- clean Si(100)-p(2×2) surface with asymmetric dimers, surface Si atom (bonded to 3 Si, and to Cl of the adsorbate; 0.3 Å below the adsorbate-free surface's top heavy atom; one of 2 alike) beside reacted SOCl2 (split into OS (on Si) and 2 × Cl (on Si)), 0.85 nm⁻² coverage: r2SCAN+rVV10 (remark: other products may be lower) shortest Si–Si bond 2.35 angstrom, max. Si-Si bond distance 2.42 angstrom, surface–adsorbate Si–Cl bond length 2.07 angstrom